[DD-PBE0 on HSE06 geometries] bixbyite In2O3 in Ia-3, vacancy of In, charge 0, spin 1/2, on the In site with 6 O at a mean 2.19 Å, about C2 symmetry, nucleus: In with 6 O at 2.07 to 2.28 Å, 4.43 Å from the atom with the most spin, mean of 2 alike: ¹¹⁵In nuclear quadrupole coupling constant = 172 MHz, N↑ − N↓ in the atom's Voronoi cell = 0.000 electrons
[r2SCAN on HSE06 geometries] InGaZnO4 in P2/m, Mg on Zn's site next to Zn on Ga's site, Ga and Zn ordered in rows, charge 0, spin 1/2, about C1 symmetry, nucleus: In with 6 O at 2.16 to 2.21 Å, 4.61 Å from the atom with the most spin: ¹¹⁵In nuclear quadrupole coupling constant = 138 MHz, N↑ − N↓ in the atom's Voronoi cell = 0.000 electrons